ScAl$_{2}$Sb$_{3}$ (P-6m2) was studied in MACE-MPA-0 (machine-learned potential), where its ΔE$_{f}$ equals -0.24 eV per atom.
Within LDA, YAl$_{3}$N$_{4}$ (P-43m) (at 4 GPa) is found to have a volume of 11.6 Å³ per atom.
Within HSE03, Na2PbO2 (C2/c) is found to have a calculated band-gap energy of 2.56 eV.
LiBiH6 (R-3) was studied in GGA-PBEsol (remark: doubtful), where its average DOS within approximately ±0.2 eV of the Fermi level equals 0.081 states/eV per atom.
Ga$_{4}$NPAs$_{2}$ (Fmm2) was studied in GGA-PBEsol, where its volume equals 18.7 Å³ per atom.
ordered Sn$_{0.2}$Si$_{0.3}$Ge$_{0.5}$ (Imm2) (-1% biaxial strain in the (001) plane) was studied in GGA-PBE, where its volume equals 24.5 Å³ per atom.
ordered Hf$_{0.5}$Ti$_{0.5}$Ge (Pmma) was studied in PET-MAD-S 1.6 (machine-learned potential), where its wavenumber of the lowest-lying optical phonon at the Brillouin zone centre (negative if imaginary) equals -33.50 cm⁻¹.
Within GGA-PBEsol, Ti2SnO6 (C222) is found to have a volume of 20.9 Å³ per atom.
KMgVF$_{6}$ (Imma) was studied in PBE+U, where its cell parameter a equals 7.252 angstrom, its unit-cell edge length b equals 7.510 angstrom and its lattice constant c equals 10.45 angstrom.
Pd4In5Ga3 (P-43m) was studied in MACE-MPA-0 (machine-learned potential), where its ΔE$_{f}$ equals -0.39 eV per atom.
CaMgAsI (Pmm2) was studied in PET-OMat-S+D3(BJ) (machine-learned potential), where its wavenumber of the lowest-lying optical phonon at the Brillouin zone centre (negative if imaginary) equals 23.74 cm⁻¹.
Within WC, TaSbS5 (I4mm) is found to have a volume of 32.3 Å³ per atom.
Within r²SCAN, ordered Al$_{1.5}$Ga$_{0.5}$O$_{3}$ (Cm) (+4.5% biaxial strain in the (010) plane) is found to have a volume of 10.4 Å³ per atom.
Within GGA-PBE, copper peroxide (CuO$_{2}$) (Fd-3m) is found to have an average DOS within approximately ±0.4 eV of the Fermi level of 0.774 states/eV per atom, a spin polarization around the Fermi energy of 61.25 % and a largest local spin magnetic moment μ$_{spin}$ of 0.316 μ_B.
Within LDA, BiInO$_{2}$Te (I4mm) is found to have an average DOS within approximately ±0.2 eV of the Fermi level of 0.205 states/eV per atom.
Co$_{3}$Pd (P-6m2) was studied in WC (remark: doubtful: it includes the strain energy of another functional's geometry), where its ΔE$_{f}$ equals 0.11 eV per atom.
SrFe2ZrO6 (R32) was studied in r²SCAN, where its average DOS within approximately ±0.2 eV of the Fermi level equals 0.385 states/eV per atom, its spin polarization around the Fermi energy equals -26.65 % and its largest local spin magnetic moment μ$_{spin}$ equals 3.860 μ_B.
ordered In$_{0.5}$Ga$_{0.5}$P (P-4m2) (on the lattice of InGaAs2) was studied in PET-OMat-S (machine-learned potential), where its bulk modulus K equals 33 GPa.
Within GGA-PBEsol, LaAgO2 (P-6m2) (-1.5% biaxial strain in the (0001) plane) is found to have a DOS at E$_{F}$ of 0.052 states/eV per atom, a ΔE vs. the undeformed cell of 4.765 meV/atom and a mean in-plane stress (negative in compression) of -3.075 GPa.
Within MS2, Zr$_{2}$CS$_{2}$ (I4/mmm) (on the lattice of Ti2CS2) is found to have a calculated band-gap energy of 0.00 eV.
Within PBE+SOC, a sheet of indium monosulfide (InS) (+0.75% uniaxial strain in its plane, at right angles to a shortest lattice vector) is found to have a calculated band-gap energy of 2.09 eV.
Mo4SSe5Te2 (P3m1) (P3m1 order with 12% unlike pairs) was studied in GGA-PBEsol (remark: doubtful: the gap is so narrow that the bands may be inverted), where its harmonic average of the effective mass of holes over crystal directions equals 0.988 m_0.
Ta$_{3}$W$_{2}$C$_{5}$ (Immm) (+0.5% biaxial strain in the (001) plane) was studied in MACE-MPA-0 (machine-learned potential), where its volume equals 11.0 Å³ per atom.
Within GGA-PBEsol, CaFeF4 (I4/mcm) (+1.2% biaxial strain in the (001) plane) is found to have a (001) out-of-plane strain of -0.741 %.